the Pt-Ni-Cu-Al compound PtNiCu₂Al₄ (#25) was studied in DFT (PBE), where its a equals 3.089 angstrom, its lattice constant b equals 4.162 angstrom, its c-axis lattice parameter equals 8.345 angstrom, its calculated density equals 7.564 g/cm3, its ⟨dNN⟩ equals 2.552 angstrom and its shortest center-to-vertex distance in the Pt coordination polyhedron equals 2.598 angstrom.